When monoclinic P1 Si1 Zn1 [No. 8] is calculated with r2SCAN+rVV10, the average phonon wavenumber is 254 1/cm, the Debye temperature from the mean phonon frequency is 487 K, the widest phononic band gap is 0 1/cm, the energy of zero-point lattice vibrations is 47.2 meV/atom and the specific heat capacity at constant volume cV (T = 298 K) is 0.517 kJ/(kg K).

When SrCaO2 [R-3m] is calculated with DFT (r2SCAN), the first moment of the normalized strontium partial phonon density of states is 154 1/cm, the first moment of the normalized calcium partial phonon density of states is 221 1/cm and the first moment of the normalized oxygen partial phonon density of states is 322 1/cm.

When hexagonal C3 F2 K2 O9 Pb3 [No. 194] is calculated with r2SCAN+rVV10, the first moment of the normalized potassium partial phonon density of states is 130 1/cm, the first moment of the normalized lead partial phonon density of states is 78 1/cm, the first moment of the normalized carbon partial phonon density of states is 986 1/cm, the first moment of the normalized oxygen partial phonon density of states is 467 1/cm and the first moment of the normalized fluorine partial phonon density of states is 180 1/cm.

We ran DFT (r2SCAN) on hexagonal O9 Si3 Sr1 Zr1 [No. 188] and found that its first moment of the normalized strontium partial phonon density of states is 106 1/cm, its first moment of the normalized zirconium partial phonon density of states is 231 1/cm, its first moment of the normalized silicon partial phonon density of states is 598 1/cm and its first moment of the normalized oxygen partial phonon density of states is 504 1/cm.

When AgCuZnSnTe4 [I-4] is calculated with r2SCAN+rVV10, the first moment of the normalized silver partial phonon density of states is 85 1/cm, the first moment of the normalized copper partial phonon density of states is 129 1/cm, the first moment of the normalized zinc partial phonon density of states is 130 1/cm, the first moment of the normalized tin partial phonon density of states is 126 1/cm and the first moment of the normalized tellurium partial phonon density of states is 112 1/cm.

We ran r2SCAN+rVV10 on tetragonal indium sesquitelluride [No. 109] and found that its first moment of the normalized indium partial phonon density of states is 116 1/cm and its first moment of the normalized tellurium partial phonon density of states is 95 1/cm.

We ran DFT (r2SCAN) on triclinic Cu1 F1 O3 V1 [No. 2] and found that its first moment of the normalized copper partial phonon density of states is 202 1/cm, its first moment of the normalized vanadium partial phonon density of states is 365 1/cm, its first moment of the normalized oxygen partial phonon density of states is 455 1/cm and its first moment of the normalized fluorine partial phonon density of states is 297 1/cm.

We ran r2SCAN+rVV10 on Hg2CdSeS2 [Cmc21] and found that its average phonon wavenumber is 140 1/cm, its Debye temperature from the mean phonon frequency is 268 K, its widest phononic band gap is 43 1/cm, its energy of zero-point lattice vibrations is 26.0 meV/atom and its specific heat capacity at constant volume cV (T = 298 K) is 0.216 kJ/(kg K).

When tetragonal Ir1 Na4 O4 [No. 87] is calculated with DFT (r2SCAN), the first moment of the normalized sodium partial phonon density of states is 209 1/cm, the first moment of the normalized iridium partial phonon density of states is 149 1/cm and the first moment of the normalized oxygen partial phonon density of states is 410 1/cm.

We ran DFT (r2SCAN) on double perovskite Ca2ScNbO6 and found that its first moment of the normalized calcium partial phonon density of states is 206 1/cm, its first moment of the normalized scandium partial phonon density of states is 290 1/cm, its first moment of the normalized niobium partial phonon density of states is 251 1/cm and its first moment of the normalized oxygen partial phonon density of states is 407 1/cm.

When hexagonal Ag1 As1 Ca1 [No. 189] is calculated with DFT (r2SCAN), the first moment of the normalized calcium partial phonon density of states is 176 1/cm, the first moment of the normalized silver partial phonon density of states is 81 1/cm and the first moment of the normalized arsenic partial phonon density of states is 144 1/cm.

When ZnCoP2O7 [P21/c] is calculated with r2SCAN+U, the first moment of the normalized zinc partial phonon density of states is 177 1/cm, the first moment of the normalized cobalt partial phonon density of states is 193 1/cm, the first moment of the normalized phosphorus partial phonon density of states is 646 1/cm and the first moment of the normalized oxygen partial phonon density of states is 526 1/cm.

We ran DFT (r2SCAN) on CrB-type ScGa and found that its first moment of the normalized scandium partial phonon density of states is 179 1/cm and its first moment of the normalized gallium partial phonon density of states is 154 1/cm.

We ran DFT (r2SCAN) on tetragonal Cu1 Ga1 O4 Rh1 [No. 91] and found that its average phonon wavenumber is 361 1/cm, its Debye temperature from the mean phonon frequency is 693 K, its widest phononic band gap is 0 1/cm, its energy of zero-point lattice vibrations is 67.1 meV/atom and its specific heat capacity at constant volume cV (T = 298 K) is 0.442 kJ/(kg K).

We ran r2SCAN+rVV10 on orthorhombic Ag2 S1 Se2 Sn1 [No. 36] and found that its average phonon wavenumber is 133 1/cm, its Debye temperature from the mean phonon frequency is 254 K, its widest phononic band gap is 31 1/cm, its energy of zero-point lattice vibrations is 24.7 meV/atom and its specific heat capacity at constant volume cV (T = 298 K) is 0.272 kJ/(kg K).

We ran DFT (r2SCAN) on RbO3 [P21/c] and found that its first moment of the normalized rubidium partial phonon density of states is 77 1/cm and its first moment of the normalized oxygen partial phonon density of states is 373 1/cm.

We ran r2SCAN+rVV10 on V3WSe8 [Cm] and found that its first moment of the normalized vanadium partial phonon density of states is 257 1/cm, its first moment of the normalized tungsten partial phonon density of states is 148 1/cm and its first moment of the normalized selenium partial phonon density of states is 172 1/cm.

When rhombohedral B2 Ba1 O6 Rh1 [No. 148] is calculated with DFT (r2SCAN), the average phonon wavenumber is 498 1/cm, the Debye temperature from the mean phonon frequency is 955 K, the widest phononic band gap is 188 1/cm, the energy of zero-point lattice vibrations is 92.6 meV/atom and the specific heat capacity at constant volume cV (T = 298 K) is 0.452 kJ/(kg K).

We ran r2SCAN+U on triclinic Co1 Cr1 F6 [No. 2] and found that its first moment of the normalized cobalt partial phonon density of states is 275 1/cm, its first moment of the normalized chromium partial phonon density of states is 334 1/cm and its first moment of the normalized fluorine partial phonon density of states is 316 1/cm.

When AlB2-type ZrB2 [P6/mmm] is calculated with DFT (r2SCAN), the first moment of the normalized zirconium partial phonon density of states is 236 1/cm and the first moment of the normalized boron partial phonon density of states is 610 1/cm.

We ran r2SCAN+rVV10 on monoclinic Cd1 Hg2 S3 [No. 9] and found that its first moment of the normalized mercury partial phonon density of states is 55 1/cm, its first moment of the normalized cadmium partial phonon density of states is 98 1/cm and its first moment of the normalized sulfur partial phonon density of states is 244 1/cm.

We ran r2SCAN+rVV10 on hexagonal Ba1 Pt1 Te1 [No. 194] and found that its average phonon wavenumber is 91 1/cm, its Debye temperature from the mean phonon frequency is 175 K, its widest phononic band gap is 0 1/cm, its energy of zero-point lattice vibrations is 17.0 meV/atom and its specific heat capacity at constant volume cV (T = 298 K) is 0.160 kJ/(kg K).

When YCuHfS4 [Imma] is calculated with DFT (r2SCAN), the first moment of the normalized yttrium partial phonon density of states is 154 1/cm, the first moment of the normalized copper partial phonon density of states is 103 1/cm, the first moment of the normalized hafnium partial phonon density of states is 109 1/cm and the first moment of the normalized sulfur partial phonon density of states is 251 1/cm.

When A15 Nb3Bi is calculated with DFT (r2SCAN), the first moment of the normalized niobium partial phonon density of states is 170 1/cm and the first moment of the normalized bismuth partial phonon density of states is 116 1/cm.

When tetragonal Cu1 Ga5 S8 [No. 111] is calculated with DFT (r2SCAN), the first moment of the normalized copper partial phonon density of states is 117 1/cm, the first moment of the normalized gallium partial phonon density of states is 180 1/cm and the first moment of the normalized sulfur partial phonon density of states is 269 1/cm.

When cubic lanthanum gallium garnet [No. 230] is calculated with DFT (r2SCAN), the first moment of the normalized lanthanum partial phonon density of states is 146 1/cm, the first moment of the normalized gallium partial phonon density of states is 236 1/cm and the first moment of the normalized oxygen partial phonon density of states is 430 1/cm.

We ran DFT (r2SCAN) on orthorhombic Ba1 Ca2 O7 Zr2 [No. 44] and found that its first moment of the normalized barium partial phonon density of states is 80 1/cm, its first moment of the normalized calcium partial phonon density of states is 263 1/cm, its first moment of the normalized zirconium partial phonon density of states is 211 1/cm and its first moment of the normalized oxygen partial phonon density of states is 376 1/cm.

We ran r2SCAN+rVV10 on K2ZnSiSe4 [Fddd] and found that its first moment of the normalized potassium partial phonon density of states is 91 1/cm, its first moment of the normalized zinc partial phonon density of states is 140 1/cm, its first moment of the normalized silicon partial phonon density of states is 373 1/cm and its first moment of the normalized selenium partial phonon density of states is 132 1/cm.

We ran DFT (r2SCAN) on TiAl3 [I4/mmm] and found that its first moment of the normalized titanium partial phonon density of states is 250 1/cm and its first moment of the normalized aluminum partial phonon density of states is 273 1/cm.

When monoclinic Bi1 K1 P2 S6 [No. 4] is calculated with DFT (r2SCAN), the first moment of the normalized potassium partial phonon density of states is 95 1/cm, the first moment of the normalized bismuth partial phonon density of states is 65 1/cm, the first moment of the normalized phosphorus partial phonon density of states is 407 1/cm and the first moment of the normalized sulfur partial phonon density of states is 231 1/cm.

We ran DFT (r2SCAN) on GdGaO3 [Pnma] and found that its first moment of the normalized gadolinium partial phonon density of states is 135 1/cm, its first moment of the normalized gallium partial phonon density of states is 239 1/cm and its first moment of the normalized oxygen partial phonon density of states is 425 1/cm.

We ran DFT (r2SCAN) on cubic Ir2 Mg1 Ti1 [No. 225] and found that its first moment of the normalized magnesium partial phonon density of states is 338 1/cm, its first moment of the normalized titanium partial phonon density of states is 258 1/cm and its first moment of the normalized iridium partial phonon density of states is 134 1/cm.